| compound | symmetry | theory | calculated Eg [eV] |
|---|---|---|---|
| Na2Sb2SeS3 | C2/m | HSE06 | 1.47 |